At the PBEsol on HSE06 geometries level, an interstitial H atom adjacent to a native O interstitial in A-type La₂O₃ (charge 0, spin 1/2, about Cs symmetry, nucleus: La with 8 O at 2.34 to 3.02 Å, 2.39 Å from the atom with the most spin) (remark: this charge is never the stable one; the isotropic part lacks core polarization) shows an A_iso(¹³⁹La) of -14.9 MHz and a lanthanum-139 axial hyperfine parameter b (with A∥ = a + 2b) of -0.25 MHz.